| formula | symmetry | system | theory | remark | result |
|---|---|---|---|---|---|
| NNb | P-6m2 | In replacing N, chemical potentials bounded by the elemental phases or spontaneous vacancy formation, competing compounds not considered | PBEsol on r2SCAN geometries | not checked against measurements | solution energy of In under Nb-rich conditions, relative to bulk In 9.62 eV; solution energy of In under N-rich conditions, relative to bulk In 12.28 eV |
| 4H-SiC | P63mc | Mg on Si's site next to Mg on Si's site, 4H polytype, charge +1, spin 5/2, on the hexagonal site of Si and the quasi-cubic site of Si, about Cs symmetry, nucleus: C with 3 Si at 1.84 to 1.86 Å and 1 Mg at 2.11 Å, 3.46 Å from the atom with the most spin, mean of 2 alike | PBEsol on HSE06 geometries | not a gapped ground state in this method | isotropic ¹³C hyperfine coupling constant 4.74 MHz; axial component b of the carbon-13 hyperfine tensor (A∥ = a + 2b) 6.41 MHz; ∫(ρ↑ − ρ↓) dV over the atom's Voronoi cell 0.358 electrons |
| reaction CHC* → CH* + C* on Ru/Si-terminated CsCl-type RuSi(110) precovered with 14.4 Si per nm² | - | slab cell with a surface area of 0.97 nm² | RPBE//rev-vdW-DF2 | the surface itself rearranges; an adsorbed state may be short-lived | reverse reaction barrier with respect to separately adsorbed products 2.74 eV |
| gaseous HfH(NMe2)2 | - | name: bis(dimethylamido)hydridohafnium | G0W0@ωB97X-D3(BJ)//ωB97X-D3(BJ) | not checked against measurements | binding energy of the occupied level numbered 13 from the HOMO, degenerate sets counted once 20.0 eV; binding energy of the occupied level numbered 14 from the HOMO, degenerate sets counted once 23.0 eV; binding energy of the occupied level numbered 15 from the HOMO, degenerate sets counted once 27.2 eV; binding energy of the occupied level numbered 16 from the HOMO, degenerate sets counted once 39.1 eV |
| rhombohedral Bi2Te3 | R-3m | La replacing Bi | r2SCAN+rVV10 | - | minimum La–Te interatomic distance in charge state 0 3.22 Å; off-center displacement of La (charge state 0) 0.08 Å |
| ordinary Si-O bond near the interface of Si4O5N2 with Si(001) | - | 1.4 Å into the amorphous Si4O5N2 from interface 1, total charge 0, reaction: among the atoms of Si-O + H2O, a step that breaks O-H and forms Si-O and O-H | r2SCAN + harmonic transition-state theory | one path at one site in one model; a more direct path may be much lower; only H's modes are counted; no tunnelling; not checked against measurements | hydrogen-to-deuterium isotope effect on the forward reaction rate at 125 °C 3.5; hydrogen-to-deuterium isotope effect on the forward reaction rate at 400 °C 2.4; kinetic isotope effect on the reverse rate constant, kH/kD, at 125 °C 3.0; kinetic isotope effect on the reverse rate constant, kH/kD, at 400 °C 2.1 |
| diamond cubic Si | Fd-3m | defect pair of Cl in an interstitial position and C at a substitutional site, spin magnetic moments of 1 and 0 μB in charge states 0 and -1, respectively, metastable in charge state -1 | HISS | one charge would lose its carrier to a band | ΔQ (0/-1) 1.28 amu^½ Å; maximum displacement of any atom between the q = 0 and q = -1 geometries 0.19 Å |
| α-cristobalite SiO2(101) slab bearing 4.9 single silanols (≡Si-OH) per square nanometer of surface | - | band of the bend of OH bonded to Si (mixed with the Si-O stretch of OH bonded to Si; motion of the slab's own bonds; one mode per cell) at the reacting site before the step O-H* + RuCp2 → O-Ru(C5H5)* + CpH, 1.6 nm² per periodic cell | r2SCAN+rVV10 | not checked against measurements | IR intensity per cell with the field normal to the surface 2.2 km/mol |